DFT results

With HSE06, we obtain for MgBeSnPbP4 (No. 82) a mean atomic volume of 22.7 A^3/atom.

With PET-OMat-S (machine-learned potential), we obtain for Cd2ZnS3 (No. 9) a mean atomic volume of 24.0 A^3/atom.

With PBEsol, we obtain for Au6Cu7 (No. 166) a mean atomic volume of 14.0 A^3/atom.

Calculations on ordered TiSe0.5S2.5 (No. 6) with r2SCAN+D3(BJ) yield a mean atomic volume of 19.0 A^3/atom.

With MACE-MPA-0 (machine-learned potential), we obtain for Zn2Ge2SbAs3 (No. 5) a mean atomic volume of 24.8 A^3/atom.

Calculations on Sc4InGeC2 (No. 187) with MACE-MPA-0 (machine-learned potential) yield a mean atomic volume of 17.7 A^3/atom.

With PBEsol, we obtain for MgPdO3 (No. 148) a mean atomic volume of 10.5 A^3/atom.

With MACE-MPA-0 (machine-learned potential), we obtain for NiPdAu4Sn8 (No. 12) a mean atomic volume of 23.3 A^3/atom.

With PET-OMAD-S (machine-learned potential), we obtain for MgLaSc2Pd4 (No. 166) a mean atomic volume of 19.1 A^3/atom.

Calculations on CsRbIn2O2 (No. 8) with LDA yield a mean atomic volume of 24.4 A^3/atom.

With PBEsol, we obtain for La3YNi4O10 (No. 6) a mean atomic volume of 12.4 A^3/atom.

With MACE-MPA-0 (machine-learned potential), we obtain for LaScRu2O6 (No. 146) a mean atomic volume of 12.6 A^3/atom.